[DFT (r2SCAN)] ZrSi2 (zirconium disilicide) (Fddd), (001) surface, top layer ZrSi2, then ZrSi2: shift of the outer Zr atoms toward the vacuum, relative to the slab midplane = -0.03 angstrom, shift of the outer Si atoms toward the vacuum, relative to the slab midplane = -0.11 angstrom
[DFT (r2SCAN)] LaCuZnP2(11-20) (P3m1), top layer LaCuZnP2, then LaCuZnP2: shift of the outer Cu atoms toward the vacuum, relative to the slab midplane = -0.45 angstrom, shift of the outer P atoms toward the vacuum, relative to the slab midplane = 0.03 angstrom, shift of the outer La atoms toward the vacuum, relative to the slab midplane = -0.01 angstrom, shift of the outer Zn atoms toward the vacuum, relative to the slab midplane = -0.39 angstrom
[r2SCAN+U] Mg2VO4(110) (I41/amd), top layer half a plane of Mg2O4, then V: shift of the outer O atoms toward the vacuum, relative to the slab midplane = 0.21 angstrom, shift of the outer Mg atoms toward the vacuum, relative to the slab midplane = -0.54 angstrom
[DFT (r2SCAN)] Rh2CuGe(111) (Fm-3m), top layer half a plane of Cu, then Rh: shift of the outer Cu atoms toward the vacuum, relative to the slab midplane = -0.05 angstrom
[r2SCAN+U] BaMoF6(01-1) (P-1), top layer F, then F, F and BaMo: shift of the outer F atoms toward the vacuum, relative to the slab midplane = -0.04 angstrom
[DFT (r2SCAN)] Nb4RhPt3 (C2/m), (20-1) surface, ending in half a plane of Pt over Nb, Pt, Nb and Rh: shift of the outer Pt atoms toward the vacuum, relative to the slab midplane = -0.17 angstrom
[DFT (r2SCAN)] LaGe5(011) (Immm), top layer half a plane of La, then Ge: shift of the outer La atoms toward the vacuum, relative to the slab midplane = -0.37 angstrom
[r2SCAN+rVV10] Ba2GeS4(101) (Pnma), top layer 2 S, then Ba, S and Ge: shift of the outer S atoms toward the vacuum, relative to the slab midplane = -0.02 angstrom
[DFT (r2SCAN)] Sr2RhRuO6(10-11) (R-3), top layer half a plane of Rh, then O: shift of the outer Rh atoms toward the vacuum, relative to the slab midplane = -0.74 angstrom
[DFT (r2SCAN)] CaPb2UO6(001) (P21/c), top layer PbO, then O: shift of the outer O atoms toward the vacuum, relative to the slab midplane = -0.30 angstrom, shift of the outer Pb atoms toward the vacuum, relative to the slab midplane = -0.27 angstrom
[DFT (r2SCAN)] NaLa2IrO6 (P21/c), (010) surface, ending in O over O and La: shift of the outer O atoms toward the vacuum, relative to the slab midplane = -0.34 angstrom
[r2SCAN+rVV10] La5ZnTe4(100) (I4/m), top layer half a plane of LaZn, then LaTe: shift of the outer La atoms toward the vacuum, relative to the slab midplane = -0.21 angstrom, shift of the outer Zn atoms toward the vacuum, relative to the slab midplane = -0.19 angstrom
[DFT (r2SCAN)] Fe6AlGe(112) (P4/mmm), top layer Fe6AlGe, then Fe6AlGe: shift of the outer Ge atoms toward the vacuum, relative to the slab midplane = 0.26 angstrom, shift of the outer Al atoms toward the vacuum, relative to the slab midplane = 0.23 angstrom
[DFT (r2SCAN)] LaAgTiO4(100) (P4/nmm), top layer LaAgTiO4, then LaAgTiO4: shift of the outer Ag atoms toward the vacuum, relative to the slab midplane = -0.77 angstrom, shift of the outer La atoms toward the vacuum, relative to the slab midplane = -0.14 angstrom, shift of the outer Ti atoms toward the vacuum, relative to the slab midplane = 0.01 angstrom
[DFT (r2SCAN)] PdSe2 (palladium diselenide) (C2/c), (100) surface, top layer Se, then Pd: shift of the outer Se atoms toward the vacuum, relative to the slab midplane = -0.13 angstrom
[DFT (r2SCAN)] ZrTiInN(10-10) (P-3m1), top layer In (out of ZrTiIn), then ZrTi (out of ZrTiIn) and 2 N: shift of the outer In atoms toward the vacuum, relative to the slab midplane = -0.07 angstrom
[DFT (r2SCAN)] Co5Ni2(100) (C2/m), top layer half a plane of Co, then Ni, Co and Co: shift of the outer Co atoms toward the vacuum, relative to the slab midplane = -0.18 angstrom
[DFT (r2SCAN)] NaCl-type zinc selenide(210), top layer ZnSe, then ZnSe: shift of the outer Zn atoms toward the vacuum, relative to the slab midplane = -0.26 angstrom, shift of the outer Se atoms toward the vacuum, relative to the slab midplane = 0.20 angstrom
[DFT (r2SCAN)] YGaO3(100) (C2/c), top layer Ga, then O and 2 O: shift of the outer Ga atoms toward the vacuum, relative to the slab midplane = -0.93 angstrom
[DFT (r2SCAN)] La2CrO6(001) (C2/c), top layer LaO, then O: shift of the outer O atoms toward the vacuum, relative to the slab midplane = 0.13 angstrom, shift of the outer La atoms toward the vacuum, relative to the slab midplane = -0.28 angstrom
[DFT (r2SCAN)] anticotunnite magnesium silicide(101), top layer MgSi, then Mg: shift of the outer Mg atoms toward the vacuum, relative to the slab midplane = -0.06 angstrom, shift of the outer Si atoms toward the vacuum, relative to the slab midplane = 0.00 angstrom
[DFT (r2SCAN)] La2Zr2O7 (lanthanum zirconate) (Cmc21), (010) surface, top layer LaO, then O: shift of the outer O atoms toward the vacuum, relative to the slab midplane = -0.07 angstrom, shift of the outer La atoms toward the vacuum, relative to the slab midplane = -0.77 angstrom
[r2SCAN+U] Sc2V2O7(010) (P-1), top layer O, then O, Sc, V, O and O: shift of the outer O atoms toward the vacuum, relative to the slab midplane = -0.11 angstrom
[r2SCAN+rVV10] BiAsS3 (Pnma), (100) surface, ending in S over As (out of AsS), S, S (out of AsS) and 2 Bi: shift of the outer S atoms toward the vacuum, relative to the slab midplane = -0.01 angstrom